crystal	space group	case	theory	remark	calculated band gap E_g [eV]
Na4VO4F	#4	-	DD-r2SCANH	-	8.5
NaBaInSb2	#119	-	HSE	-	0.0
scheelite-type KTcO4	-	-	DD-r2SCANH with spin-orbit coupling	-	6.8
CsLi2SbS4	I-42m	-	HSE	-	3.3
KTmS2	#166	-	HSE	4f levels left out	3.3
CaSiO3	#148	-	r²SCAN	-	5.1
double perovskite Ba2YSbO6	#225	start: r²SCAN	GW (G₀W₀@r2SCAN)	-	6.3
RbMnO2	#63	-	r2SCAN+U+rVV10	-	2.4
Co2CrO6	P-31m	-	r2SCAN+rVV10	-	0.0
Rb2CoPdF6	#225	-	r2SCANh	-	2.1
TiPN3	#15	-	HSE	-	1.7
Re2RuB2	#139	spin-paired calculation	r²SCAN	-	0.0
Sr2PbTeO6	#12	-	DD-r2SCANH with spin-orbit coupling	-	3.9
Mn2FeCl6	P2/m	-	r2SCAN+U+rVV10	-	2.8
MgVO2	#2	spin-paired calculation	r²SCAN	-	0.4
LiBiTe2	I41/amd	-	r2SCAN+rVV10	-	0.4